DFT results

rhombohedral moly disulfide, two-dimensional structure, N = 4 layers / r²SCAN+rVV10 (remark: doubtful) / mean electron effective mass: 0.72 electron masses